formula; system; functional; remark; result
the reaction tmm* → CH2C(CH)CH2* + H* on Al-terminated RuAl(100); tmm: trimethylenemethane; harmonic transition-state theory on rev-vdW-DF2; this method missed its lab check on barriers; "log10 of the forward rate constant in s⁻¹ (200 °C) -2.1; log10 of the forward rate constant in s⁻¹ (300 °C) 0.5; log10 of the forward rate constant in s⁻¹ (400 °C) 2.4; log10 of the backward rate constant in s⁻¹ (300 °C, per site at unit coverages) 5.6"
HI on Si-terminated NbSi₂(10-12); -; RPBE//rev-vdW-DF2; the same calculation in rev-vdW-DF2 missed its lab check; adsorption energy (negative if bound) 0.09 eV
gaseous InMe(OtBu)⁻; singlet, anion of: (tert-butoxo)(methyl)indium; ωB97X-D3(BJ); -; "Hirshfeld charge on the In atom -0.03 e; Hirshfeld charge on the methyl ligand -0.40 e; Hirshfeld charge on the tert-butoxo ligand -0.57 e"
amorphous indium gallium oxide with an atomic In:Ga ratio of 1:1; "metal with a share of the trapped electrons at interstitial H (charge -1; with two electrons trapped on metals)"; LAK ΔSCF on r2SCAN geometries; "not checked against measurements; a learned potential made the glass; some sites may ionize in a larger cell; most sites include a lasting rearrangement of the glass; most sites are probably less stable than at charge +1"; scatter (1σ) of the core-level Ga 2p binding-energy shift (over 6 sites where that is Ga) 0.37 eV
AlH₂F(a) → AlHF(a) + H(a) on the Al-terminated (110) face of Al₃Ti; -; rev-vdW-DF2; this method puts whole depositions too far uphill; reaction energy (each species adsorbed separately) 0.03 eV
gas-phase reaction HfI4 + Si(NH2)4 → Hf(NH2)I3 + SiI(NH2)3; "second reactant: a molecular model of an amino group; surface modeled: silicon nitride"; ωB97X-D3(BJ); -; "Hf-I distance (reacting bond in the first reactant) 2.64 Å; Hf-I Mayer bond order (reacting bond in the first reactant) 1.26; Hirshfeld charge on the Hf in the first reactant 0.39 e; Si-N distance (reacting bond in the second reactant) 1.72 Å; Si-N Mayer bond order (reacting bond in the second reactant) 1.18; Hirshfeld charge on the Si in the second reactant 0.46 e"
polar orthorhombic (Pca21) ZrO2 with Ce on 6.25% of the cation sites; clamped to the polar phase's (001) plane at 0% biaxial strain, in its own lowest orientation, one quasi-random Zr30Ce2O64 cell; r2SCAN+rVV10; not checked against measurements; "shortest edge of the pseudocubic cell 5.088 Å; middle edge of the pseudocubic cell 5.111 Å; longest edge of the pseudocubic cell 5.289 Å"
clean TiN(100) surface; "(2,4-dimethylpentadienyl)(ethylcyclopentadienyl)ruthenium adsorbed on a full inhibitor layer of butanal (bound by butanal → C4H7O* + ½ H2; 5.6 per nm²), less one molecule per cell,, slab cell with a surface area of 1.78 nm²"; transition-state theory on r2SCAN+rVV10; "not checked against measurements; with estimated vibrations"; "Arrhenius activation energy of molecular desorption (250 °C) 0.68 eV; log10 of the prefactor of molecular desorption in s⁻¹ (250 °C) 18.9; log10 of the rate constant of molecular desorption in s⁻¹ (150 °C) 10.7; log10 of the rate constant of molecular desorption in s⁻¹ (250 °C) 12.3"
the reaction CH2CCH* → CH2* + CHC* on Si-terminated NiSi2(111); -; RPBE//rev-vdW-DF2; not checked against measurements; reaction energy (each species adsorbed separately) 1.05 eV
the aqueous oxidation of the Si-Si bond of SiH-Si at a corner of a ten-atom cage cut from silicon and capped with H, as on a (111) face (a cluster model of silicon) by peracetic acid; 3 further explicit waters, etchant at 1 mol/L, one-step oxidation; ωB97M-V/SMD//B3LYP-D4; this method missed its lab check; "electronic energy of the reactant complex relative to the separated reactants -31.7 kJ/mol; electronic energy of the transition state relative to the separated reactants (2 Si-O bonds form, Si-Si breaks, O-O breaks and H transfer) 70.1 kJ/mol; electronic energy of the product complex relative to the separated reactants -506.0 kJ/mol"
clean W(110) vs. a-Si₃N₄ bearing 4.3 NH₂/nm² and 4.3 NH/nm²; initial uptake of triethylaluminium with no inhibitor, precursor supplied at 10 Pa; transition-state theory on rev-vdW-DF2//r2SCAN+rVV10 (no better than guessing on published processes); "this method missed its lab check on sticking probabilities; first steps on ideal surfaces, not a film's selectivity; one patch of a glass that a learned potential made; the slab has a lower form; this approach missed its lab check on selectivity; uptake on W(110) may be too high"; "log10 of the uptake rate on W(110) over that on Si3N4 (150 °C) 0.1; log10 of the uptake rate on W(110) over that on Si3N4 (250 °C) 0.9; log10 of the uptake rate on W(110) over that on Si3N4 (350 °C) 1.8"
HF-mediated Si–N bond breaking with H₃O⁺ participation in the SiF₃-N(SiH₃)₂ cluster model of SiN_x in aqueous media; reactants plus 3 explicit H2O, preformed etchant complex conc. 1 M, associative mechanism; ωB97M-V/C-PCM//B3LYP-D4; this method missed its lab check; "Gibbs energy of the reactant complex relative to the separated reactants (25 °C) 41.3 kJ/mol; Gibbs energy of the first transition state relative to the separated reactants (Si-F forms and H transfer, 25 °C) 63.2 kJ/mol; Gibbs energy of the first intermediate relative to the separated reactants (adduct, 25 °C) 63.0 kJ/mol; Gibbs energy of the second transition state relative to the separated reactants (H transfer, 25 °C) 58.3 kJ/mol; Gibbs energy of the second intermediate relative to the separated reactants (adduct, 25 °C) 4.5 kJ/mol; Gibbs energy of the third transition state relative to the separated reactants (Si-N breaks, 25 °C) 10.8 kJ/mol"
an interstitial O2 molecule in amorphous In-Ga oxide (In:Ga = 3:1); at a site beside a void where it rests at charge 0 as a triplet O2 molecule, with O bonded to no metal, and O bonded to no metal, Fermi level at the conduction band minimum, against O2 gas; HISS; "a learned potential made the glass; not checked against measurements, and a related check on crystals missed; without dispersion; one site in one model"; "formation energy (charge 0) 1.22 eV; formation energy (charge -1) 0.65 eV; formation energy (charge -2) -0.27 eV"
tetragonal P42/nmc phase of HfO₂ with 75% Zr on cation sites, the dopants filling neighbouring cation planes one after another, planes normal to the polar phase's b axis; σ = 0, Zr₂₄Hf₈O₆₄ supercell; r2SCAN+rVV10; not checked against measurements; "Hill bulk modulus 199 GPa; Hill shear modulus 77 GPa"
BSG (Si₃₀B₈O₇₂, B:Si = 4:15); reaction B-O + H2O → B-OH + H-O of one molecule with one B-O bond, at a representative 1.37 Å B–O bond, attacked B coordinated by 3 O, leaving O by 1 B and 1 Si, B–O–Si angle 130°; r2SCAN on r2SCAN+rVV10 geometries; "the same calculation in r2SCAN+rVV10 missed its lab check on reaction energies; the glass is a bond-switching model"; reaction energy (from the free gas and the empty glass, negative if favourable) -0.20 eV
amorphous gallium zinc oxide with an atomic Ga:Zn ratio of 5:1; 12 Zn atoms, pristine, quenched model 1; LAK on r2SCAN geometries; "such values missed their lab check; a learned potential made the glass"; "mean size of the quadrupole coupling C_Q of ⁶⁷Zn (over all) 21.8 MHz; mean size of the quadrupole coupling C_Q of ⁶⁷Zn (over the 7 bonded to 4 O) 24.2 MHz; mean size of the quadrupole coupling C_Q of ⁶⁷Zn (over the 5 bonded to 5 O) 18.6 MHz"